Computed values

BiTe2Tl in R3m / DFT-LDA / heat of formation: -0.24 eV atom⁻¹
AlMoNi2 in P4/mmm / DFT-LDA / heat of formation: -0.35 eV atom⁻¹
AgNbO3 in P4mm / DFT-LDA / heat of formation: -2.11 eV atom⁻¹
BrCl2Cs3 in Cmcm / r²SCAN / heat of formation: -2.18 eV atom⁻¹
PdPt7 in Fm-3m / TM / heat of formation: -0.01 eV atom⁻¹
CrV4 in I4/m / HSE / heat of formation: 0.14 eV atom⁻¹
tetragonal perovskite Cl3CsSr / DFT-LDA (remark: doubtful: it includes the strain energy of another functional's geometry) / heat of formation: -2.47 eV atom⁻¹
Ge2TaTi3 in P-3m1 / WC / heat of formation: -0.55 eV atom⁻¹
HfTaSe2Te2 in P-3m1 / rVV10 / heat of formation: -0.76 eV atom⁻¹
As2PbTe4 in R-3m / DFT-LDA / heat of formation: -0.09 eV atom⁻¹
Zr2TaC3 in Immm / DFT-LDA (remark: doubtful: it includes the strain energy of another functional's geometry) / heat of formation: -0.89 eV atom⁻¹
Bi2S7Sr2 in Imma / SevenNet-0 (machine-learned potential) / heat of formation: -0.75 eV atom⁻¹